DFT results

BaScMg2 in P4/mmm by DFT (r2SCAN) → width of the energy range where the principal components of Re ε differ in sign 0.00 eV, avg. Im ε_inter for λ from 800 to 2500 nm 32
LuCuSi in P6_3/mmc by DFT (r2SCAN) → width of the energy range where the principal components of Re ε differ in sign 0.17 eV, avg. Im ε_inter for λ from 800 to 2500 nm 33
Y6GeSe5 in C2/m by DFT (r2SCAN) → width of the energy range where the principal components of Re ε differ in sign 0.00 eV, avg. Im ε_inter for λ from 800 to 2500 nm 6.6
Ca4PdGa3 in Pmm2 by DFT (r2SCAN) → width of the energy range where the principal components of Re ε differ in sign 0.00 eV, avg. Im ε_inter for λ from 800 to 2500 nm 30